Simulation summary

Formula  Symmetry  Method  Density [g/cm³]  Energy above competing phases [meV/atom]  Cohesive energy [eV/atom]
germylsodium (NaGeH3)  Pnma  r2SCAN  2.50  36  2.47